Calculated properties

KLiGeCl6 (F-43m) by mTASK (remark: doubtful) => hole eff. mass (directional harmonic avg.) 1.631 mₑ
Pb3Zn3Te5Se (Cm) by rVV10 => hole eff. mass (directional harmonic avg.) 0.280 mₑ, Hill shear modulus 10.58 GPa, polycrystalline Young's modulus (Hill) 27.65 GPa, highest Γ-point phonon frequency of the simulation cell 218.9 cm^-1, mixing energy relative to PbZnSe2 and PbZnTe2 in the R3m structure -1.700 meV atom⁻¹, polycrystalline Poisson's ratio ν (Hill average) 0.307
GaBiS3 (P21/m) by r2SCAN+rVV10+SOC => hole eff. mass (directional harmonic avg.) 0.815 mₑ
PbLaAuSeTe2 (Cmcm) by r2SCAN => hole eff. mass (directional harmonic avg.) 0.529 mₑ